PBEsol run on Sr3PbBa2B2N6 (I4mm) finished: optical absorption threshold at 10 per micron = 1.932 eV, reflectance R at λ = 589 nm = 29.25 %, RI at 589 nm = 3.129, extinction coefficient at 589 nm = 0.802, RI at 193 nm = 1.890, extinction coefficient at 193 nm = 0.983
PBEsol run on GeHfO8Sn2 (Immm, orthorhombic) finished: optical absorption threshold at 10 per micron = 3.934 eV, reflectance R at λ = 589 nm = 15.66 %, RI at 589 nm = 2.310, extinction coefficient at 589 nm = 0.025, RI at 193 nm = 2.553, extinction coefficient at 193 nm = 1.002
PBEsol run on Ge6S2SeSn4Te7 (Pm, monoclinic) finished: optical absorption threshold at 10 per micron = 0.761 eV, reflectance R at λ = 589 nm = 75.58 %, RI at 589 nm = 3.560, extinction coefficient at 589 nm = 6.126, RI at 193 nm = 1.058, extinction coefficient at 193 nm = 1.997
RS-DDH run on AgGaMg2S4 (I-42m, tetragonal) finished: optical absorption threshold at 10 per micron = 4.482 eV, reflectance R at λ = 589 nm = 14.20 %, RI at 589 nm = 2.209, extinction coefficient at 589 nm = 0.000, RI at 193 nm = 2.648, extinction coefficient at 193 nm = 0.847
PBEsol run on SrSnO3 (strontium stannate) (Imma, orthorhombic) finished: optical absorption threshold at 10 per micron = 3.163 eV, reflectance R at λ = 589 nm = 15.23 %, RI at 589 nm = 2.280, extinction coefficient at 589 nm = 0.003, RI at 193 nm = 2.460, extinction coefficient at 193 nm = 0.754
MGGAC run on AlGa3InSb5 (Cm, monoclinic) finished: optical absorption threshold at 10 per micron = 2.327 eV, reflectance R at λ = 589 nm = 35.61 %, RI at 589 nm = 3.947, RI at 193 nm = 0.970, extinction coefficient at 193 nm = 2.391
TASK run on KTaO3 (KTO) (Pm-3m, cubic), As_Ta, 25% As finished: optical absorption threshold at 10 per micron = 4.374 eV, reflectance R at λ = 589 nm = 12.91 %, RI at 589 nm = 2.122, extinction coefficient at 589 nm = 0.000, RI at 193 nm = 1.878, extinction coefficient at 193 nm = 1.186
TASK run on Ca2MgTeS2 (Immm) finished: optical absorption threshold at 10 per micron = 4.621 eV, reflectance R at λ = 589 nm = 14.23 %, RI at 589 nm = 2.211, extinction coefficient at 589 nm = 0.000, RI at 193 nm = 2.686, extinction coefficient at 193 nm = 1.166